| Crystal | Space group | Case | Functional | Remark | Result |
|---|---|---|---|---|---|
| Ta at the (11-22)[1-100] symmetric tilt boundary in hexagonal close-packed Ru | - | on Ru sites, solute coverage 4.23 atoms/nm² | r²SCAN + Landauer transport | this method missed its lab check on pure metals' clean boundaries; may not be converged | solute-induced increase in specific grain boundary resistance 0.171 fΩ m²; specific resistance 0.563 fΩ m²; R̄ 48.6 %; specific Landauer conductance (per unit area) 0.8634 ×10¹⁵ S/m² |
| asymmetric 104° (2 -3 5)/(-1 0 -1) GB in MnP-type NiSi with interstitial C | - | 147 sites prescreened with a machine-learned potential, this one at rank 18 from the most stable, 0.79 solute atoms per square nanometre | PBEsol + Landauer transport | the same calculation in r2SCAN missed its lab check on pure metals' clean boundaries; may depend on the cell's size; may not be converged | solute-induced increase in specific grain boundary resistance 0.1 fΩ m²; specific resistance 1.95 fΩ m²; mean electron reflection probability for incidence from the (2 -3 5) grain 52.4 %; mean electron reflection probability for incidence from the (-1 0 -1) grain 56.0 %; specific Landauer conductance (per unit area) 0.2779 ×10¹⁵ S/m² |
| clean strained Si(001)-(2×1), ε∥ = +1.5% | - | reaction As (second layer) + Si (top layer) → As (top layer) + Si (second layer) (direct exchange between the top two layers; the two bonded atoms swap places directly, with no adatom or vacancy to help), A = 2.44 nm² per surface cell | transition-state theory on rev-vdW-DF2//r²SCAN+rVV10 | not checked against measurements; a bare dimer is flat rather than buckled in some state; its electronic state is in doubt; on this stretched face a flat dimer may be lower | decadic logarithm of the kinetic constant for passing over the barrier, k in s⁻¹, at 400 °C 4.2; decadic logarithm of the kinetic constant for passing over the barrier, k in s⁻¹, at 600 °C 6.1; decadic logarithm of the kinetic constant for passing over the barrier, k in s⁻¹, at 800 °C 7.3; decadic logarithm of the kinetic constant for passing over the barrier, k in s⁻¹, at 1000 °C 8.2 |
| TaP (tantalum phosphide) | I41md, no. 109 | self-supporting film (orientation (100), thickness 1.16 nm), number of atomic layers N = 7 | DFT (r2SCAN) | magnetic here, unlike the bulk, perhaps spuriously | highest atom-resolved magnetic moment 0.26 μ_B; minimum atomic magnetic moment m_min (negative when opposite to the largest moment) -0.06 μ_B; net magnetic moment per 28-atom cell (sum of atomic moments) 0.47 μ_B |